| compound | case | theory | remark | result |
|---|---|---|---|---|
| a-Al₂O₃ (7.2 OH/nm²) | F atom (bonded to Al of the surface) of reacted XeF2 (split into Xe (with no bond to the surface) and 2 × F (on Al)), adsorbed at an areal density of 0.90/nm² | r²SCAN+rVV10 | one small patch, and a learned potential made the glass; the surface is metastable, as it has a lower form; other products may be lower | d(F–Al_surf) 1.68 Å; vertical offset Δz from the highest non-H atom of the pre-adsorption surface 0.8 Å |
| bare (111)-oriented copper surface | F atom (bonded to Al, and to Cu of the surface; one of 2 alike) of intact adsorbed AlF3, adsorbed at an areal density of 1.14/nm² | r²SCAN+rVV10 | - | d_F-Al 1.69 Å; d(F–Cu_surf) 2.28 Å; vertical offset Δz from the highest non-H atom of the pre-adsorption surface 2.3 Å |
| bare NiAl(110) | F atom (bonded to Al of the surface) of reacted CF (split into C (on Al and Ni) and F (on Al)), coverage 1.08 per nm² | r²SCAN+rVV10 | other products may be lower | d(F–Al_surf) 1.67 Å; vertical offset Δz from the highest non-H atom of the pre-adsorption surface 2.1 Å |